Computed values

With HISS, we obtain for a Ga dangling bond (backed by two As and one O) near the interface of Al2O3 on cation-terminated In0.5Ga0.5As(001) (0.5 Å into the In0.5Ga0.5As from interface 1, the upper cation-terminated (001) face of In0.5Ga0.5As against Al2O3, total charge 0, reaction: Ga• + HCl → Ga-Cl + H) (remark: one path at one site in one model; not checked against measurements) a reaction energy at infinite separation of reactants and products of 0.50 eV.

Calculations on an O atom (neighbours Ga at 1.90 Å (which has 4 O), Ga at 1.97 Å (3 O), In at 2.13 Å (5 O), In at 2.24 Å (4 O); 3.14 Å from the defect) at an O vacancy holding one H (charge -1; as H on metal; the missing O was bonded to 1 In and 2 Ga; nearest metals Ga at 2.0 Å, Ga at 2.2 Å, In at 2.3 Å, In at 2.8 Å and In at 3.5 Å) in amorphous oxide of In and Ga in the atomic ratio 1:1 with r2SCAN ΔSCF (remark: not checked against measurements; a learned potential made the glass; metals trap two of the electrons, and in HSE06 such forms are almost never as stable as charge +1; includes a lasting rearrangement of the glass; without the cell's charged background, about 0.2 eV higher per unit of positive charge) yield an O 1s core-level binding energy shift relative to the O average in the defect-free film of 0.88 eV.

With PBE0-D3(BJ) on r2SCAN+rVV10 geometries, we obtain for one triplet O2 molecule in GeO2 with an amorphous structure (at one cell's bottleneck, in a ring of 7 Ge and 7 O atoms, centred 2.24 Å from the nearest atom of the undisturbed glass, closest contact O to O 2.53 Å) (remark: not checked against measurements; a learned potential made the glass; the search can miss sites where the gas takes an electron or reacts) a permeation barrier (highest point on the lowest-barrier path through the glass, relative to the free gas) of 0.62 eV and an ETS − E_min for diffusion (TS: highest point of the easiest path through the glass, min: lowest-energy site) of 0.80 eV.

With r2SCAN+rVV10, we obtain for a loss peak (mostly the symmetric C-H stretch of CH3 bonded to N) in the infrared difference spectrum (after less before, reacting groups only, field normal to the surface, 20 cm-1 line width) of the step O-H* + O-SiMe2(NMe2)* → (O)2SiMe2* + HNMe2 (earlier: SiMe2(NMe2)2 binds at O-H and loses NMe2 as HNMe2) on InGaZnO4 (amorphous, surface OH: 6.9 nm⁻²) (1.2 nm² supercell) (remark: not checked against measurements; one small patch, and a learned potential made the glass; the product may have lower forms) an IR intensity loss per cell (equivalent single line of the same peak height) of 23 km/mol.

Calculations on a bilayer of GaSe-type GaInS2 (S-In-Ga-S from the bottom) on SnS2 midway between AbC AccA and AbC BaaB stacking (anion positions in capital letters, lowest plane first, strained to remove the lattice mismatch) with optB86b-vdW (remark: not checked against measurements) yield an energy relative to AbC AccA stacking of 18.99 meV per unit cell, a vertical distance between the nearest atomic planes of adjacent layers of 3.118 Å and an electrostatic potential step Δφ across the slab (vacuum above minus below) of 389.4 mV.

Calculations on the aqueous oxidation of the Si-As bond of SiH2(OH)-AsH2 (a cluster model of arsenic-doped silicon) by H2O2 with F⁻ (stepwise oxidation mechanism, with 3 additional explicit waters, etchant as a preformed complex at 1 M) with ωB97M-V/SMD//B3LYP-D4 (remark: this method missed its lab check; the change with temperature is unreliable) yield a largest free energy barrier at 80 °C measured from the reactants or any preceding minimum of 79.6 kJ mol⁻¹ and a log10 of the Eyring rate constant per bond (s⁻¹) at 80 °C and 1 M preassociated etchant of 1.1.

With HSE06 on r2SCAN geometries, we obtain for Sb-site S at the 30° Al-core Shockley partial in aluminum antimonide in F-43m (Burgers vector 1/6⟨112⟩, line along ⟨110⟩, glide plane (111), core structure: glide set, with its core atoms paired along the line, one defect per 17.5 Å of line) (remark: not checked against measurements) a most stable charge state at the dislocation core with the Fermi level at mid-gap of 1 e, a most stable charge state in the bulk with the Fermi level at mid-gap of 1 e and a bulk defect level (+1/-1) above Ev of 1.42 eV.

Calculations on the band of the C-H stretch of CH2 bonded to C and two Ru (the higher in wavenumber of 2 such; one mode per cell) at the reacting site after the step ZnEt2 → ZnEt* + Et* on Ru(0001) with 0.25 ML of O in hcp hollows, (2×2) (1.0 nm² supercell) with rev-vdW-DF2 (remark: not checked against measurements; the product may have lower forms) yield an absolute IR intensity A per cell (E-field perpendicular to the surface) of 0.1 km/mol.

With LDA, we obtain for polar orthorhombic (Pca21) Hf0.5Zr0.5O2 with Lu on 6.25% of the cation sites and compensating vacancies on 1.56% of the O sites (clamped to the polar phase's (001) plane at +2% biaxial strain, in its own lowest orientation, one quasi-random Hf15Zr15Lu2O63 cell) (remark: not checked against measurements) a computed VBM–CBM gap (counting any defect levels) of 3.41 eV.

Calculations on Mo(cyclo-C(CH2CH2)CHCHCHCH)* → Mo* + cyclo-C(CH2CH2)CHCHCHCH* on Mo(110) with optB88-vdW//rev-vdW-DF2 (remark: the same calculation in rev-vdW-DF2 missed its lab check; an adsorbate's ring lies on the surface, and has nearly left its metal; the barrier may be far too high, as the path may not begin at the reactant's lowest pose) yield an activation energy from the adsorbed reactant of 0.44 eV.

Calculations on an ordered monolayer of the thiol C6H6S (R-SH → RS* + ½ H2, R = phenyl) on clean Re(0001) (5.08 molecules/nm², 2 per cell) with optB88-vdW on rev-vdW-DF2 geometries (remark: not checked against measurements; noisy by about 0.05 eV) yield a bare-substrate work function of 5.26 eV.

Calculations on the ligand transfer F* + SiHCl(CH3)2 → H* + SiFCl(CH3)2, which hands H to a top Li atom (originally bonded to 5 F) on LiF(100) facet (surface unit cell of 1.18 nm²) with rev-vdW-DF2//r2SCAN+rVV10 (remark: not checked against measurements; a surface atom is also pulled from its site; the product has a lower form) yield a ΔE (separated reactants → separated products) of 2.98 eV and an energy to desorb the gaseous product of 0.69 eV.